Q: What does scalar-relativistic MP2 give for a neutral Ta atom interacting with a neutral Pb atom in vacuum (lowest electronic state found, relative to the separated-atom limit) (remark: not checked against measurements)?
A: The interatomic potential at 1 Å is 341.4 eV and the interatomic potential at 1.1 Å is 218.8 eV.

Q: What does LDA on rescaled PBEsol geometries give for a kink on the close-packed B-type step (triangular microfacet) on the (111) surface of cubic Ir [Fm-3m] (calculated on vicinal (17 19 9) with 7.8 Å wide terraces and a kink–kink distance of 12.2 Å, no reconstruction) (remark: the same calculation in r2SCAN+rVV10 missed its lab check; not converged with the slab's thickness or the k-mesh)?
A: The E_kink is 370 meV, the estimated mean kink–kink distance for noninteracting thermal kinks at T = 25 °C is 250000 nm, the estimated mean kink–kink distance for noninteracting thermal kinks at T = 200 °C is 1200 nm and the estimated mean kink–kink distance for noninteracting thermal kinks at T = 400 °C is 81 nm.